According to transition-state theory on rev-vdW-DF2//r2SCAN+rVV10, the reaction O-[C5H13O2Si]* + MoO2Cl2 → O-MoOCl2(O[C5H13O2Si])* at a full inhibitor layer of trimethoxy(propyl)silane (bound by Si(nPr)(OMe)3 + H* → SiC5H13O2* + CH4O; 2.8 per nm²) on amorphous SiO2 with 4.1 OH per nm² (1.45 nm² cell, gas at 10 Pa) (remark: not checked against measurements; one patch of a glass that a learned potential made; the slab has a lower form; with estimated vibrations) has a decadic logarithm of the rate coefficient in s⁻¹ for reaction out of the adsorbed state at 400 °C of 2.3.